## SiO₂(101) (α-cristobalite, 4.9 single silanols/nm²), band of the antisymmetric C-H stretch of CH3 bonded to Al (4 modes per cell) at the reacting site after the step O-SiMe3* + AlMe3 → O-AlMe2* + SiMe4 (earlier: SiMe3(NMe2) binds at O-H and loses NMe2 as HNMe2), in-plane cell area of 1.6 nm²
rev-vdW-DF2 results
remark: not checked against measurements; the product may have lower forms
IR intensity per cell from the dynamic dipole normal to the surface: 24 km/mol